Mn3Al (space group Fm-3m) / SevenNet-l3i5 (machine-learned potential) (remark: not the ground state) / formation energy per atom -0.12 eV/atom
monoclinic In2Al5AsP6 (space group Cm) / GGA-PBEsol / formation energy per atom -0.44 eV/atom
rhombohedral MgSnCS (space group R3m) / GGA-PBEsol / formation energy per atom 0.36 eV/atom
hexagonal TaNb5N6 (space group P-62m) / GGA-PBEsol / formation energy per atom -1.35 eV/atom
sinoite (disilicon dinitride oxide) / GGA-PBE (remark: doubtful: it includes the strain energy of another functional's geometry) / formation energy per atom -1.64 eV/atom [observed: formation enthalpy -1.84 eV/atom (sinoite, 298.15 K)]
Ta5NbSb2 (space group P-4m2) / LAK / formation energy per atom -0.16 eV/atom
Pt2Pd2AlZn3 (space group Fmm2) / GGA-PBEsol / formation energy per atom -0.68 eV/atom
PbSnSe3 (space group P3m1) / rev-vdW-DF2 / formation energy per atom -0.37 eV/atom